First-principles data

bare TiN(100), surface N atom (bonded to 5 Ti, and to Si of the adsorbate; 0.4 Å above the adsorbate-free surface's top heavy atom) beside intact adsorbed SiBr4, coverage 0.86 per nm² by PBEsol ΔSCF on r2SCAN+rVV10 geometries (remark: its lab check passed, but had no case like this; partly dissociated, with a bond stretched by over 18%; at best metastable, as a reacted form is lower) → binding energy of the N 1s photoemission line (zero at the Fermi level, calibrated using one measured line) 397.57 eV, N 1s CLS relative to the substrate component 0.13 eV
bare Ta(110), surface Ta atom (bonded to H and 10 Ta, and to N of the adsorbate; level with the adsorbate-free surface's top heavy atom) beside the adsorbed product of the step NH3 → NH2* + H* (NH3 dissociates at a bond to H), coverage 0.81 per nm² by r2SCAN on r2SCAN+rVV10 geometries (remark: the product may have lower forms) → Bader effective charge of tantalum in the ground state 0.38 e, Ta Bader charge (core-hole state, incl. hole charge) -0.32 e
sinoite (disilicon dinitride oxide), C_N–O_N complex, charge +1, spin 1/2, about C1 symmetry, nucleus: Si with 1 O at 1.62 Å, 2 N at 1.71 to 1.73 Å and 1 C at 1.82 Å, 1.82 Å from the atom with the most spin by PBEsol on HSE06 geometries (remark: the isotropic part lacks core polarization) → ²⁹Si isotropic hyperfine coupling constant 29.5 MHz, A_dip(²⁹Si) (A∥ = A_iso + 2A_dip) -0.82 MHz
alpha-Al2O3 (R-3c), Ca on Al's site next to Zr on Al's site, charge +2, spin 1, about C1 symmetry, nucleus: Al with 6 O at 1.79 to 2.16 Å, 2.16 Å from the atom with the most spin by r2SCAN on HSE06 geometries (remark: the isotropic part lacks core polarization) → isotropic component of the aluminum-27 hyperfine interaction -9.38 MHz, ²⁷Al anisotropic hyperfine constant b (A∥ = a + 2b) 0.16 MHz
added Ni atom in a-SiCN:H (H content 39 at.%), for q = 0, averaged over cells with only the lowest-energy site of each counted by PBEsol on r2SCAN geometries (remark: not checked against measurements; the glass is a bond-switching model) → E_sol vs. bulk Ni 1.24 eV
amorphous InGaZnO_x (In/Ga/Zn molar ratio 2/3/1), O atom (neighbours Zn at 2.01 Å (which has 3 O), In at 2.12 Å (5 O), In at 2.15 Å (6 O), In at 2.30 Å (6 O); 2.71 Å from the defect) at an O vacancy (charge 0; the missing O was bonded to 2 In, 1 Ga and 1 Zn; nearest metals Zn at 1.6 Å, Ga at 1.7 Å, In at 2.4 Å, In at 2.6 Å and In at 3.5 Å), 1 eV line broadening, absolute energy scale set by the measured peak of ZnO by r2SCAN with a full core hole (remark: not checked against measurements; a learned potential made the glass) → O K-edge σ_abs at peak 1 of 2 1.14 Mb, O K-edge absorption cross section at the 2nd of 2 peaks 0.77 Mb
Ru (P63/mmc), cleavage through a sheet of Mo on Ru sites in the (0001) plane, 3.95 Mo per nm² or 1 per 4 primitive cells of the plane, neutral cell, cut between atomic planes 2.13 Å apart by PBEsol on rescaled r2SCAN geometries (remark: not checked against measurements) → rigid ΔW_sep per Mo atom (doped minus pure crystal) 0.05 eV, rigid-block cohesive strength estimated at the separation of maximum traction in r2SCAN 42.0 GPa, estimated change in peak cohesive stress (σ_max − σ_max,pure)/σ_max,pure at the r2SCAN peak-traction opening -0.2 %
amorphous Ga-Zn oxide (Ga:Zn = 5:1), O atom (bonded to 2 Ga and 1 Zn at 1.80 to 1.98 Å), defect-free, quenched sample 5 by LAK on r2SCAN geometries (remark: such values missed their lab check; a learned potential made the glass) → ¹⁷O QCC (C_Q) -5.05 MHz
alpha-quartz germania (P3121, no. 152), Hf_Ge–H_i complex, charge +1, C1 symmetry, local vibrational mode: the highest of 3, mainly a stretch of O-H by DFT (r2SCAN) → KE(defect H)/KE(mode) 0.93, mode kinetic energy fraction on O at 1.01 Å from the defect's H 0.07, angle of the mode eigenvector to the crystallographic c axis at the defect's hydrogen atom 30 °
amorphous In-Ga-O with In:Ga = 2:1, Ga atom (bonded to 5 O; 3.12 Å from the defect) at an O vacancy holding one H (charge -1; as H on metal; the missing O was bonded to 1 In and 2 Ga; nearest metals Ga at 1.7 Å, Ga at 1.9 Å, In at 1.9 Å, In at 3.2 Å and In at 3.3 Å) by LAK on r2SCAN geometries (remark: such values missed their lab check; a learned potential made the glass; it may ionize in a larger cell; metals trap two of the electrons, and in HSE06 such forms are almost never as stable as charge +1) → ⁷¹Ga C_Q 10.9 MHz
zinc-blende gallium arsenide (F-43m, no. 216), Mg_Ga–N_As complex, -1 charge state, C_3v configuration by RPBE at r2SCAN's lattice → N–Ga separation averaged over 3 neighbours of the defect's nitrogen atom (64-site supercell, single-k-point sampling) 2.031 Å, d(Mg–N) at the defect (64-atom host supercell, 1 k-point) 2.101 Å
Ni3Al (Pm-3m), N trapped at a vacancy of Al, N next to 5 Ni, one Ni atom moved from its own site to a site of Al, including the vacancy's formation, N taken from N2 gas, removed Al referred to the pure element by PBEsol on rescaled r2SCAN geometries (remark: not checked against measurements; run without spin, though r2SCAN would give the crystal moments) → solution energy E_sol excluding zero-point energy 2.82 eV, energy of solution corrected for zero-point vibrations using r2SCAN frequencies 2.86 eV
single interstitial Co atom in a-SnO2, charge state +2, averaged over cells by DFT (r2SCAN) (remark: not checked against measurements; a learned potential made the glass; a lower path may be missing) → activation barrier for moving 10 Å from the ground-state site 2.62 eV
fluorine-passivated Si(100)-2×1 surface with a single F on every dimer atom, O atom (in O2Ru; bonded to Ru, and to Si of the surface) of reacted RuO4 (split into O2Ru (on Si) and 2 × O (on Si)), θ = 0.85 nm⁻² by r2SCAN+rVV10 (remark: other products may be lower) → oxygen–ruthenium bond length 1.79 Å, length of the O-Si bond to the substrate 1.80 Å, Δz above the uppermost heavy atom of the adsorbate-free surface -1.2 Å
the reaction Rh(acac)(CO)2* → Rh(acac)(CO)* + CO* on Rh(111) precovered with 7.6 CO per nm², 1.57 nm² cell, acac: acetylacetonate by RPBE//rev-vdW-DF2 → transition-state energy relative to the gas-phase reactant 0.70 eV, difference in gas-referenced transition-state energy between the covered and clean surfaces (covered − clean) 1.14 eV
amorphous In-Zn-O with In:Zn = 5:1, Zn atom (bonded to 4 O; 3.56 Å from the defect) at an O vacancy holding one H (charge +1; as H on metal; the missing O was bonded to 4 In; nearest metals In at 2.0 Å, In at 2.4 Å, In at 2.4 Å, In at 2.9 Å and In at 3.4 Å) by LAK on r2SCAN geometries (remark: such values missed their lab check; a learned potential made the glass) → ⁶⁷Zn C_Q 12.0 MHz
In-site-doped InAs (F-43m) with 2.8×10²⁰ Ga atoms per cm³ (1.56% of that sublattice), neutral dopants in a periodic supercell, lattice constants fixed at the undoped r2SCAN+rVV10 values, without SOC by TASK on r2SCAN geometries (remark: the same calculation in HSE06 missed its lab check) → calculated shift in bandgap energy from the undoped to the doped crystal (host-like band edges) -0.015 eV
amorphous Ga-Zn-O with Ga:Zn = 1:2, Ga atom (neighbours O at 1.82, 1.85 and 1.89 Å; H at 1.60 Å; nearest metal Zn at 3.01 Å; 1.6 Å from the defect) at an O vacancy holding one H (charge 0; as H on metal; the missing O was bonded to 3 Ga; nearest metals Ga at 1.7 Å, Ga at 1.9 Å, Ga at 2.3 Å, Zn at 3.4 Å and Zn at 3.7 Å) by HSE06 on r2SCAN geometries (remark: a learned potential made the glass; it may ionize in a larger cell; this form is never the stable one in HSE06) → s-channel spin population in the atom's projector augmented-wave sphere 0.003 electrons, α minus β p-electron population in the atom's PAW sphere 0.013 electrons, spin-up minus spin-down d occupation in the atom's PAW sphere 0.005 electrons
reaction of the HF2⁻ anion with WO2(OH)–OWO2OH (model compound for WO3) that cleaves the W–O linkage in water, plus 6 explicit H2O, etchant conc. 1 M, route beginning with attachment of the incoming group to the metal by ωB97M-V/SMD//B3LYP-D4 (remark: this method missed its lab check; includes the metal's uptake of water; the metal may hold too few waters; forms with a further bridge, which can be much lower, were left out) → ΔE_elec of the product complex vs. separated reactants -161.5 kJ/mol
amorphous In-Zn oxide (In:Zn = 1:3), O atom (bonded to 1 In and 3 Zn; to 2 In and 2 Zn without the defect; 3.20 Å from the defect) at an O vacancy holding one H (charge +1; as H on metal; the missing O was bonded to 1 In and 3 Zn; nearest metals Zn at 2.0 Å, Zn at 2.1 Å, In at 2.4 Å, Zn at 2.8 Å and Zn at 3.4 Å) by HSE06 on r2SCAN geometries (remark: such values missed their lab check; a learned potential made the glass) → ¹⁷O QCC (C_Q) -1.74 MHz
gaseous N2H4, name: hydrazine by G0W0@ωB97X-D3(BJ)//ωB97X-D3(BJ) → binding energy of the occupied level numbered 1 from the HOMO, degenerate sets counted once 10.3 eV, binding energy of the occupied level numbered 2 from the HOMO, degenerate sets counted once 16.0 eV, binding energy of the occupied level numbered 3 from the HOMO, degenerate sets counted once 17.4 eV
Ga2O3 with an amorphous structure, Ga atom (bonded to 4 O; 2.96 Å from the defect) at an O vacancy (charge 0; the missing O was bonded to 3 Ga; nearest metals Ga at 1.4 Å, Ga at 1.7 Å, Ga at 2.3 Å, Ga at 3.0 Å and Ga at 3.6 Å) by DFT (r2SCAN) (remark: such values missed their lab check; a learned potential made the glass; the sign means little, as η is near 1) → ⁷¹Ga C_Q 15.3 MHz, η (EFG) 0.92
Si0.5Ge0.5(100), with OH on each dimer's Si and H on its Ge, on alternate sides of the row, band of the O-H stretch of OH bonded to Si (3 modes per cell) at the reacting site before the step O-H* + HfCl4 → O-HfCl3* + HCl, 1.2 nm² surface cell by DFT (PBEsol) (remark: not checked against measurements; one random arrangement of the alloy) → infrared intensity per cell for polarization perpendicular to the surface 42 km/mol
ordered Mg0.25Zn0.75Se (P-43m, no. 215), Zr_Mg defect, ordered alloy by hybrid DFT (HSE06) → emission linewidth at 300 K for hole capture by the +1 charge state 0.32 eV